Simulation summary

At the r2SCAN level, monoclinic S10SrY11Zn2 (C2/m, no. 12) shows a computed E_gap of 0.0 eV.